Computed values

With GGA-PBEsol, we obtain for trigonal ScInW2O8 (space group P-3m1) (6 GPa) a wavenumber of the lowest-lying optical phonon at the Brillouin zone centre (negative if imaginary) of -72.37 1/cm, a one-third of the trace of the high-frequency dielectric tensor of 4.123, a long-wavelength refractive index n∞ averaged over polarisation directions of 2.030 and a birefringence n∥ − n⊥ relative to the optic axis of -0.128.
With TM, we obtain for cubic Rh3Pt (space group Pm-3m) a DOS near EF (about ±0.2 eV) of 1.569 states/eV per atom, a mean magnitude of the group velocity on the Fermi surface of 4.127 10⁵ m/s and a relative energy E_rel (reference: I4/mmm structure) of 4.29 meV atom⁻¹.
Calculations on monoclinic SrAu2Ga (space group C2/m) (at the lattice parameters of SrCu2Ga) with HSE yield a calculated band gap of 0.00 eV.
Calculations on trigonal MgZn2Se3 (space group P3m1) with sX-LDA yield a calculated minimum direct energy gap of 2.434 eV.
Calculations on hexagonal Ti6HfAl (space group P-6m2) with PET-MAD-S 1.6 (machine-learned potential) yield a volume per atom of 17.8 Å3/atom.
With PBEsol+D3(BJ), we obtain for monoclinic Au2HgSiS2Se2 (space group C2) (remark: doubtful: it includes the strain energy of another functional's geometry) a ΔEf of -0.14 eV/atom.
Calculations on Co4Ni2AlIn5 (space group I4/mmm) with HSEsol yield a DOS near EF (about ±0.4 eV) of 0.250 states/eV per atom.
Calculations on La3ZnIn2 (space group P4/mmm) with HSE (remark: without LO-TO splitting) yield a highest Γ-point phonon frequency of 116 1/cm.
With GGA-PBEsol, we obtain for monoclinic InCu2Bi (space group Pm) (8 GPa) a volume per atom of 17.3 Å3/atom.
With MACE-MPA-0 (machine-learned potential), we obtain for HfPdCuSi2 (space group I-4m2) a volume per atom of 14.8 Å3/atom.
Calculations on rhombohedral GaSnO2 (space group R-3m) with LDA yield a ΔEf of -1.73 eV/atom.
Calculations on orthorhombic Al4CO4 (space group Cmc21) (ε_biax = +1% in the (001) plane, all other strains zero) with r²SCAN+D3(BJ)-ATM (remark: without LO-TO splitting) yield a highest Γ-point phonon frequency of 906 1/cm.
Calculations on cubic ZrRhAs (space group F-43m) with r²SCAN yield an effective mass of electrons of 0.37 mₑ.
Calculations on triclinic MnPbF6 (space group P-1) (at the lattice parameters of MnSnF6) with GGA-PBEsol yield a mean nearest-neighbour (NN) spacing of 1.889 Å and a mean bond length between the Pb site and its 6 nearest neighbours of 2.446 Å.
Calculations on tetragonal ScHfSn (space group P4/nmm) with PET-OMat-S (machine-learned potential) yield a GH of 33.18 GPa, a Hill Young's modulus EH of 87.08 GPa, an elastic stiffness constant C11 of 95.70 GPa, an elastic stiffness constant C12 of 69.28 GPa, an elastic stiffness constant C13 of 52.24 GPa and an elastic stiffness constant C33 of 166.5 GPa.
Calculations on rhombohedral Ir4Bi4Se3S (space group R3) with r²SCAN yield a wavenumber of the lowest-lying optical phonon at the Brillouin zone centre (negative if imaginary) of 82.76 1/cm.
Calculations on monoclinic Ti2SSeTe2 (space group Pm) with rVV10 yield a ΔEf of -0.97 eV/atom.
With r²SCAN, we obtain for monoclinic BaPbC4N4S4 (space group C2) a volumetric mass density of 3.350 g/cm^3, a mean nearest-neighbour (NN) spacing of 1.531 Å, a length of lattice vector a of 10.18 Å, a unit cell dimension b of 6.698 Å, a lattice parameter c of 8.388 Å and a β (conventional cell) of 90.35 degrees.
Calculations on orthorhombic Pd4SiGe3 (space group Pmm2) with GGA-PBEsol (remark: doubtful) yield a DOS near EF (about ±0.2 eV) of 0.737 states/eV per atom.
With AM05, we obtain for fluorite-type CoSi2 (space group Fm-3m) a DOS near EF (about ±0.2 eV) of 0.340 states/eV per atom, a mean magnitude of the group velocity on the Fermi surface of 7.557 10⁵ m/s, a ħω_p (directional average) of 6.471 eV and a (ρλ)_avg over directions of 9.258 10⁻¹⁶ Ω m². Measurements on it find a plasma energy of 5.8 eV (optical).
With GGA-PBEsol, we obtain for monoclinic Zn3Sn2SiP6 (space group C2) (at the lattice parameters of Zn3SiGe2P6) a calculated minimum direct energy gap of 0.928 eV.
With B1WC, we obtain for monoclinic Ag2Al2STeSe2 (space group C2) (ε_biax = +1% in the (001) plane, all other strains zero) a calculated band gap of 2.15 eV.
With GGA-PBEsol, we obtain for tetragonal SrZn2AgGa (space group I4mm) (at the lattice parameters of SrZn2InGa) a DOS near EF (about ±0.2 eV) of 0.521 states/eV per atom, a ħω_p (directional average) of 5.559 eV, an unscreened plasma energy in the basal plane of 5.612 eV, a c-axis Drude plasma frequency of 5.451 eV, a (ρλ)_avg over directions of 11.93 10⁻¹⁶ Ω m² and a bulk resistivity × MFP, basal plane of 10.88 10⁻¹⁶ Ω m².
With GGA-PBEsol, we obtain for monoclinic InAl3As2SbP (space group Pm) (at the lattice parameters of InGa3As2SbP) a wavenumber of the lowest-lying optical phonon at the Brillouin zone centre (negative if imaginary) of 40.94 1/cm.
With r²SCAN+SOC, we obtain for tetragonal SrZn2PtGe (space group I4mm) a ΔEf of -0.61 eV/atom.
With PBEsol+D3, we obtain for tetragonal CsRbH2Br4 (space group I422) (remark: doubtful) a hole conductivity effective mass (directional harmonic mean) of 1.057 mₑ.
With GGA-PBEsol, we obtain for trigonal Si3Ge2Sn (space group P3m1) (ε = -2.4% along [0001], all other strain components zero) a DOS near EF (about ±0.2 eV) of 0.103 states/eV per atom, a ΔE vs. the undeformed cell of 6.852 meV atom⁻¹ and an axial stress under uniaxial loading (tensile positive) of -3.919 GPa.
With rev-vdW-DF2, we obtain for hexagonal Mn3Pt (space group P63/mmc) (at the lattice parameters of Mn3Pb) a total magnetic moment per atom of 3.09 μB/atom.
Calculations on monoclinic Sr4GeTeI2 (space group P2/m) (+1.5% [100] uniaxial strain) with PET-OMAD-S (machine-learned potential) (remark: without LO-TO splitting) yield a highest Γ-point phonon frequency of 158 1/cm.
With r²SCAN+D3(BJ), we obtain for In2GaAlSb4 (space group Pmm2) (remark: doubtful: it includes the strain energy of another functional's geometry) a ΔEf of -0.19 eV/atom.
With LDA+U, we obtain for monoclinic MgNb2O2F8 (space group C2/m) a volume per atom of 14.5 Å3/atom.
With PBEsol+SOC, we obtain for tetragonal Cu4Ag4Ge (space group I4/mmm) a calculated band gap of 0.00 eV.